Calculated properties

compound & space group & functional & remark & energy of formation [eV per atom] \\
\hline
TiTaSTe$_3$ & P3m1, no. 156 & DFT-r2SCAN & doubtful: it includes the strain energy of another functional's geometry & -0.77 \\
MgRh4ZnGa2 & I-4m2 & PET-OMat-S (machine-learned potential) & - & -0.63 \\